Computed values

chd adsorbed on Ru(0001) precovered with 11.8 F per nm², 1.02 nm² cell, chd: 1,3-cyclohexadiene by RPBE//rev-vdW-DF2 (remark: the same calculation in rev-vdW-DF2 missed its lab check on clean surfaces; includes a transfer of charge that depends on the cell, and is probably overstated; it binds differently on the clean surface) => coverage-induced change in adsorption energy from the clean surface (positive if weaker) 0.28 eV
(CH3)2NNH2 on the methylcyclopentadienyl-modified Ir(111) slab (initial MeCp surface density 1.9 per nm²), lateral cell area: 1.61 nm² by r2SCAN+rVV10//rev-vdW-DF2 (remark: the same calculation in rev-vdW-DF2 missed its lab check on clean surfaces; the clean surface's cell may differ in width) => coverage-induced change in adsorption energy from the clean surface (positive if weaker) 0.63 eV
MoCp2Cl2 adsorbed on Mo(110) precovered with 1.7 (Cp) per nm², lateral cell area: 1.75 nm² by optB88-vdW//rev-vdW-DF2 (remark: the same calculation in rev-vdW-DF2 missed its lab check on clean surfaces; an adsorbed state may be short-lived; it may split as it lands) => coverage-induced change in adsorption energy from the clean surface (positive if weaker) 0.58 eV
Rh(MeCp)(chd) adsorbed on Rh(111) precovered with 5.7 NH per nm², 1.57 nm² cell, chd: 1,3-cyclohexadiene by rev-vdW-DF2 (remark: this method missed its lab check on clean surfaces; it binds differently on the clean surface) => coverage-induced change in adsorption energy from the clean surface (positive if weaker) 0.51 eV